Q: What does HISS give for CoRu2PtNi3 (space group Imm2)?
A: The density of states within about 0.4 eV of the Fermi energy is 0.351 states/eV per atom, the electron spin polarization in an energy window around EF is -31.96 % and the largest atomic spin magnetic moment is 2.136 Bohr magnetons.

Q: What does SCAN give for ordered Sn0.5Si0.25Ge0.25SSe (space group P1) (remark: doubtful: it includes the strain energy of another functional's geometry)?
A: The formation energy is -0.3 eV per atom.

Q: What does HISS give for the (001) face of intermetallic LaRhIn2 (space group Cmcm) (film 7.9 angstroms in thickness)?
A: The calculated band-gap energy is 0.0 eV.

Task: estimate the HSE06 hybrid DFT result for a neutral missing niobium atom (VNb) in Nb2NiSi2 (niobium nickel silicide) (space group Immm) (35-site supercell).
Answer: density of states within about 0.4 eV of the Fermi energy 0.289 states/eV per atom

Q: What does r2SCAN meta-GGA give for the (101) face of intermetallic NbGa (space group I41/amd) (film 10.7 angstroms in thickness)?
A: The workfunction is 4.0 eV.

Task: estimate the HSE06 hybrid DFT result for Ti5V3N2 (space group I4/mmm).
Answer: density of states within about 0.4 eV of the Fermi energy 0.443 states/eV per atom, Hill shear modulus 120.3 GPa, polycrystalline Young's modulus (Hill) 301.9 GPa, maximum zone-centre phonon frequency ω_max of the modelled cell 669.9 cm^-1, polycrystalline Poisson's ratio ν (Hill average) 0.255 and vL (polycrystal) 8.337 km/s

Task: estimate the r2SCAN meta-GGA result for a neutral missing palladium atom (VPd) in a sheet of PdGeSe4 (36-atom cell, chemical potentials of the pure elements).
Answer: energy of formation 4.6 eV

Task: estimate the optB88-vdW result for a neutral O vacancy (site 2 of 6) in Al4GeSiO10 (space group Amm2) (48-atom cell, from the pure elements) (remark: doubtful: it includes the strain energy of another functional's geometry).
Answer: energy of formation 7.0 eV

Task: estimate the HSE06 hybrid DFT result for Ni substituting for Cu in Pt2CuAl (space group P4/mmm) (1 in 8).
Answer: density of states within about 0.4 eV of the Fermi energy 0.202 states/eV per atom

Task: estimate the HSE06 hybrid DFT result for a neutral missing indium atom (VIn) (4-fold site) in intermetallic BaPtPdIn2 (space group P4/nmm) (30-site supercell).
Answer: density of states within about 0.4 eV of the Fermi energy 0.437 states/eV per atom

Task: estimate the optPBE-vdW result for PtPdTe2Se2 (space group Pc).
Answer: calculated energy gap between occupied and unoccupied states 0.000 eV

Q: What does HSE06 hybrid DFT give for the (110) face of intermetallic HfZrAg (space group I4mm) (film 4.5 angstroms in thickness) (remark: doubtful: it includes the strain energy of another functional's geometry)?
A: The surface energy γ is 1.8 J/m2.

Q: What does HISS give for intermetallic Hf3TiMn3Ir (space group Pmmm)?
A: The calculated band-gap energy is 0.0 eV.

Q: What does v2-sregTM give for the (101) face of intermetallic CaSc4Ga5 (space group P4/mmm) (film 9.9 angstroms in thickness)?
A: The workfunction is 3.6 eV.

Q: What does HSE06 hybrid DFT give for a neutral Os vacancy in OsSi (space group Pm-3m) (32-atom cell)?
A: The density of states within about 0.4 eV of the Fermi energy is 0.157 states/eV per atom.

Q: What does HSE06 hybrid DFT give for Zn substituting for Sn in Rh3Sn (space group Pm-3m) (1 in 8)?
A: The density of states within about 0.4 eV of the Fermi energy is 0.570 states/eV per atom.